GGA-PBEsol predicts that SnC7 [Pmm2] (at 2 GPa) has a lattice parameter along the a axis of 2.713 Å, a unit-cell parameter b of 5.694 Å, a unit-cell parameter c of 3.973 Å, a density ρ of 5.485 g/cm3, an average nearest-neighbor distance ⟨d<sub>NN</sub>⟩ of 1.644 Å and a mean distance d<sub>avg</sub> of the 4 nearest atoms from the C site of 1.686 Å.
GGA-PBE gives InGaPSb [Pmm2] (-2.4% biaxial strain in the (001) plane) a lattice parameter along the a axis of 4.153 Å, a unit-cell parameter b of 4.216 Å, a unit-cell parameter c of 6.251 Å, a density ρ of 5.117 g/cm3, an average nearest-neighbor distance ⟨d<sub>NN</sub>⟩ of 2.533 Å and a distance from antimony to the closest atom in its first coordination shell of 2.637 Å.